Compound & Symmetry & System & Theory & Remark & Result \\
\hline
tetragonal scheelite bismuth vanadate & - & substitutional Mo on the vanadium site (Mo$_{\mathrm{V}}$), under the most favorable growth conditions for the defect & r2SCAN with HSE06 band edges & further charges may be stable & formation energy (charge +1, Fermi level at VBM) -2.39 eV \\
BaPF$_7$ & No. 2 & substitutional Cl on the F site (Cl$_{\mathrm{F}}$), 2i site at (0.28, 0.59, 0.59), under the growth conditions most favorable for the defect & r2SCAN with HSE06 band edges & further charges may be stable & formation energy (charge 0, Fermi level at VBM) 0.73 eV \\
Na14Cd2O9 & P-3 & interstitial Cd, in the growth that favours it most & r2SCAN with HSE06 band edges & further charges may be stable & formation energy (charge +2, Fermi level at VBM) -2.91 eV; formation energy (charge +1, Fermi level at VBM) -0.41 eV \\
C$_{16}$H$_6$O$_8$Pb$_2$ & No. 12 & substitutional F on the O site (F$_{\mathrm{O}}$), Wyckoff position 8j (0.2, 0.19, 0.79), chemical potentials set by the decomposition products & r2SCAN+rVV10 with HSE06 band edges & - & formation energy (charge +1, Fermi level at VBM) 0.10 eV \\
ordered Ba$_{0.5}$Ca$_{0.5}$O & No. 62 & Ba-on-Ca antisite (Ba$_{\mathrm{Ca}}$), under the most favorable growth conditions for the defect & r2SCAN with HSE06 band edges & - & formation energy (charge 0, Fermi level at VBM) 0.57 eV; formation energy (charge -1, Fermi level at VBM) 5.17 eV; formation energy (charge -2, Fermi level at VBM) 9.96 eV \\
HfMg$_2$O$_4$ & No. 12 & substitutional F on the O site (F$_{\mathrm{O}}$), 4i site at (0.16, 0, 0.32), under the growth conditions most favorable for the defect & r2SCAN with HSE06 band edges & further charges may be stable & formation energy (charge 0, Fermi level at VBM) 1.02 eV \\
MgGeN2 & Cm & interstitial Ge, in equilibrium with the phases into which the crystal would decompose & r2SCAN with HSE06 band edges & further charges may be stable & formation energy (charge +4, Fermi level at VBM) 1.25 eV; formation energy (charge +3, Fermi level at VBM) 2.49 eV; formation energy (charge +2, Fermi level at VBM) 3.05 eV; formation energy (charge +1, Fermi level at VBM) 5.03 eV \\
Sr$_2$BaO$_3$ & No. 164 & Sr self-interstitial (Sr$_{\mathrm{i}}$), under the most favorable growth conditions for the defect & r2SCAN with HSE06 band edges & further charges may be stable & formation energy (charge +2, Fermi level at VBM) -2.41 eV; formation energy (charge +1, Fermi level at VBM) 1.70 eV \\
Te$_2$SeO$_7$ & No. 31 & substitutional Sn on the Te site (Sn$_{\mathrm{Te}}$), in equilibrium with the host's decomposition products & r2SCAN+rVV10 with HSE06 band edges & further charges may be stable & formation energy (charge 0, Fermi level at VBM) 1.04 eV \\
tetrabasic lead sulfate (Pb$_5$O$_4$(SO$_4$)) & - & substitutional Mn on the Pb site (Mn$_{\mathrm{Pb}}$), Wyckoff position 4e (0.38, 0.06, 0.62), at the chemical potential limit most favorable to the defect & r2SCAN with HSE06 band edges & further charges may be stable & formation energy (charge +2, Fermi level at VBM) -0.96 eV; formation energy (charge +1, Fermi level at VBM) -0.16 eV; formation energy (charge 0, Fermi level at VBM) 1.07 eV \\
Sn2O(CN2) & Pccn & F on O's site, in equilibrium with the phases into which the crystal would decompose & r2SCAN with HSE06 band edges & - & formation energy (charge +1, Fermi level at VBM) -0.44 eV \\
HfGeO4 & I41/a & Hf on Ge's site, in the growth that favours it most & r2SCAN with HSE06 band edges & further charges may be stable & formation energy (charge 0, Fermi level at VBM) 0.65 eV \\
double perovskite MoZnBa$_2$O$_6$ & - & substitutional N on the O site (N$_{\mathrm{O}}$), under the most favorable growth conditions for the defect & r2SCAN with HSE06 band edges & - & formation energy (charge +3, Fermi level at VBM) -2.03 eV; formation energy (charge +2, Fermi level at VBM) -0.73 eV \\
parawollastonite (calcium metasilicate) & - & Ca self-interstitial (Ca$_{\mathrm{i}}$), under the most favorable growth conditions for the defect & r2SCAN with HSE06 band edges & further charges may be stable & formation energy (charge +1, Fermi level at VBM) -0.37 eV \\
Hf$_2$CuLaN$_4$ & No. 63 & substitutional Nb on the Hf site (Nb$_{\mathrm{Hf}}$), in equilibrium with the host's decomposition products & r2SCAN with HSE06 band edges & - & formation energy (charge +1, Fermi level at VBM) 0.35 eV; formation energy (charge 0, Fermi level at VBM) 1.27 eV; formation energy (charge -1, Fermi level at VBM) 2.24 eV \\
Ca2GeO4 & Pnma & interstitial Ge, in the growth that favours it most & r2SCAN with HSE06 band edges & further charges may be stable & formation energy (charge +1, Fermi level at VBM) 0.41 eV \\
CaV2O6 & C2/m & O vacancy, site 4i at 0.09 0 0.73, in the growth that favours it most & r2SCAN with HSE06 band edges & further charges may be stable & formation energy (charge 0, Fermi level at VBM) 2.43 eV \\
Nb$_2$Ba$_2$O$_7$ & No. 36 & substitutional W on the Nb site (W$_{\mathrm{Nb}}$), Wyckoff position 4a at (0, 0.34, 0.45), chemical potentials most favourable to the defect & r2SCAN with HSE06 band edges & further charges may be stable & formation energy (charge +1, Fermi level at VBM) -3.09 eV \\
zirconium tetrafluoride & No. 14 & substitutional Hf on the Zr site (Hf$_{\mathrm{Zr}}$), under the most favorable growth conditions for the defect & r2SCAN with HSE06 band edges & - & formation energy (charge 0, Fermi level at VBM) -0.03 eV \\
Sr$_3$GeO$_5$ & No. 130 & substitutional Sb on the Ge site (Sb$_{\mathrm{Ge}}$), under the most favorable growth conditions for the defect & r2SCAN with HSE06 band edges & further charges may be stable & formation energy (charge +1, Fermi level at VBM) -0.66 eV; formation energy (charge 0, Fermi level at VBM) 1.98 eV; formation energy (charge -1, Fermi level at VBM) 4.46 eV \\
bixbyite indium oxide & - & As interstitial defect (As$_{\mathrm{i}}$), under the most favorable growth conditions for the defect & r2SCAN with HSE06 band edges & - & formation energy (charge +2, Fermi level at VBM) -0.80 eV; formation energy (charge +1, Fermi level at VBM) 1.69 eV \\
PdZnSr$_3$O$_6$ & No. 167 & O monovacancy (V$_{\mathrm{O}}$), under the most favorable growth conditions for the defect & r2SCAN with HSE06 band edges & - & formation energy (charge -2, Fermi level at VBM) 7.67 eV \\
BaBi2O6 & P-31m & Sn on Bi's site, in equilibrium with the phases into which the crystal would decompose & r2SCAN with HSE06 band edges & - & formation energy (charge +2, Fermi level at VBM) 0.39 eV \\
PbB4O7 & Pmn21 & interstitial Pb, in the growth that favours it most & r2SCAN with HSE06 band edges & further charges may be stable & formation energy (charge +4, Fermi level at VBM) -0.04 eV; formation energy (charge +3, Fermi level at VBM) 0.98 eV \\
CuNb3O8 & P21/c & W on Nb's site, site 4e at 0.25 0.75 0.42, in the growth that favours it most & r2SCAN with HSE06 band edges & further charges may be stable & formation energy (charge +1, Fermi level at VBM) -0.03 eV; formation energy (charge 0, Fermi level at VBM) 1.40 eV \\
tricadmium silicate & No. 129 & Si self-interstitial (Si$_{\mathrm{i}}$), under the most favorable growth conditions for the defect & r2SCAN with HSE06 band edges & further charges may be stable & formation energy (charge +2, Fermi level at VBM) -0.32 eV \\
polar orthorhombic hafnium oxide & No. 29 & substitutional Ag on the Hf site (Ag$_{\mathrm{Hf}}$), under the most favorable growth conditions for the defect & r2SCAN with HSE06 band edges & - & formation energy (charge +1, Fermi level at VBM) 3.11 eV; formation energy (charge -1, Fermi level at VBM) 5.21 eV; formation energy (charge -2, Fermi level at VBM) 7.27 eV; formation energy (charge -3, Fermi level at VBM) 10.32 eV \\
BiBaSbO$_6$ & No. 163 & substitutional W on the Sb site (W$_{\mathrm{Sb}}$), in equilibrium with the host's decomposition products & r2SCAN with HSE06 band edges & - & formation energy (charge +1, Fermi level at VBM) -1.04 eV \\
strontium nitride fluoride & No. 227 & N-on-F antisite (N$_{\mathrm{F}}$), under the most favorable growth conditions for the defect & r2SCAN with HSE06 band edges & further charges may be stable & formation energy (charge -1, Fermi level at VBM) 2.46 eV; formation energy (charge -2, Fermi level at VBM) 3.75 eV \\
triclinic magnesium pyrovanadate & - & vanadium-on-Mg antisite, 2i site at (0.07, 0.29, 0.58), under the growth conditions most favorable for the defect & r2SCAN with HSE06 band edges & further charges may be stable & formation energy (charge +3, Fermi level at VBM) -6.85 eV; formation energy (charge +2, Fermi level at VBM) -5.35 eV; formation energy (charge +1, Fermi level at VBM) -2.73 eV; formation energy (charge 0, Fermi level at VBM) 0.45 eV \\
In2MoO4(TeO3)2 & P21/c & Pr on In's site, site 4e at 0.03 0.21 0.19, in the growth that favours it most & r2SCAN+rVV10 with HSE06 band edges & - & formation energy (charge +1, Fermi level at VBM) -0.13 eV; formation energy (charge 0, Fermi level at VBM) 0.68 eV \\
orthorhombic dicalcium silicide & No. 62 & substitutional N on the Si site (N$_{\mathrm{Si}}$), under the most favorable growth conditions for the defect & r2SCAN with HSE06 band edges & - & formation energy (charge -1, Fermi level at VBM) 2.44 eV \\